Simulation summary

r2SCAN+rVV10 run on Ta2S (P4/mmm) finished: heat of formation = -0.66 eV per atom